Computed values

| Compound | Space group | System | Functional | Remark | Work function [eV] |
|---|---|---|---|---|---|
| CoCu6Al | R-3m | (11-20) surface, 4.0 Å film | DFT (r2SCAN) | - | 4.6 |
| orthorhombic La3Pd(110) surface | Cmcm | t_film = 7.3 Å | hybrid DFT (HSE06) | - | 2.7 |
| Fe4CoSi | P4/mmm | (101) surface, 10.6 Å film | r²SCAN+rVV10 | - | 4.1 |
| trigonal Co3CuAl2(11-20) surface | P3m1 | t_film = 5.2 Å | DFT (r2SCAN) | doubtful | 4.2 |
| monoclinic RhAsP(001) surface | P21/c | t_film = 11.0 Å | DFT (r2SCAN) | - | 5.0 |
| PtSe2 | - | Cl substituting for Se in a sheet, 12.5% Cl | DFT (LDA) | doubtful | 5.0 |
| La3Au2As4 | - | (010) film, about 8 Å thick (on the ordered crystal's own axes), with Bi for the outermost As | DFT-PBEsol | - | 4.1 |
| cubic HfPo(001) surface | Fm-3m | t_film = 11.9 Å | hybrid DFT (HSE06) | - | 3.5 |
| tetragonal Mg3Au4Zn(110) surface | P4/mmm | t_film = 6.9 Å | DFT (r2SCAN) | - | 4.2 |
| IrNi3Se8 | P-3m1 | sheet, 3 layers | r²SCAN+D3(BJ) | - | 5.3 |
| Ba2ScO4 | I4/mmm | (100) surface, 4.1 Å film | HSE03 | - | 4.7 |
| rhombohedral LuHCl | R-3m | 2D form, 3-layer slab | r²SCAN+rVV10+SOC | doubtful | 3.1 |
| CaPtZn3 | - | thin (110)-oriented layer, thickness ≈ 10 Å, indexed as {112} in the underlying tetragonal cell, Ba substituted for the outermost Ca | DFT (r2SCAN) | - | 2.8 |
| LaBi2Sb2 | Cmcm | (110) surface, 8.8 Å film | DFT (LDA) | - | 3.9 |
| BaRhCu2 | - | thin (11-20)-oriented layer, thickness ≈ 8 Å, indices referred to the ordered cell, Ni substituted for the outermost Cu | DFT (LDA) | - | 3.0 |
| La2RhGa | P21/m | (010) surface, 3.9 Å film | DFT (r2SCAN) | - | 3.0 |
| Sc4ZrPd5 | P4/mmm | (110) surface, 6.8 Å film | hybrid DFT (HSE06) | - | 3.6 |
| tetragonal Pt3PdNi4(110) surface | P4mm | t_film = 5.7 Å | hybrid DFT (HSE06) | doubtful | 4.8 |
| monoclinic La6PAs5(010) surface | C2/m | t_film = 19.4 Å | DFT-PBEsol | - | 3.4 |
| NbRh4Al5 | P4/mmm | (110) surface, 4.2 Å film | r²SCAN+D3(BJ) | doubtful: the k-mesh, or the interpolation on it, may be too coarse | 4.6 |
| tetragonal FeRhCu2(100) surface | I-4m2 | t_film = 3.7 Å | DFT (r2SCAN) | - | 4.7 |
| TiPdGe | P-6m2 | (11-20) surface, 6.4 Å film | DFT-PBEsol | - | 4.4 |
| tetragonal Hf4ZrCo5(110) surface | P4/mmm | t_film = 6.6 Å | hybrid DFT (HSE06) | doubtful | 4.0 |
| Nb2IrCo3 | P63/mmc | (10-10) surface, 12.3 Å film | DFT-PBEsol | - | 4.3 |
| tetragonal Mg3HfAu4(110) surface | P4/mmm | t_film = 9.1 Å | DFT-PBEsol | - | 4.1 |
| orthorhombic Ni4Al(001) surface | Imma | t_film = 5.9 Å | DFT-PBEsol | - | 4.5 |
| Ca2YAg | P4mm | (110) surface, 5.2 Å film | optB88-vdW | - | 2.9 |
| Au5Cu2 | C2/c | (001) surface, 10.9 Å film | HSE03 | doubtful: the cells may differ in a second way, such as a distortion that only some of them made, so their differences needn't come from the stated change | 4.9 |
| hexagonal Cu3In(0001) surface | P63/mmc | t_film = 8.6 Å | hybrid DFT (HSE06) | - | 4.6 |
| ZrIrPdAl | F-43m | (110) surface, 6.7 Å film | DFT (LDA) | - | 4.4 |
| trigonal Nb5Mo4(0001) surface | P-3m1 | t_film = 8.3 Å | hybrid DFT (HSE06) | - | 3.8 |
| tetragonal Mg4Sc5Rh(101) surface | P4/mmm | t_film = 9.6 Å | DFT (r2SCAN) | - | 3.4 |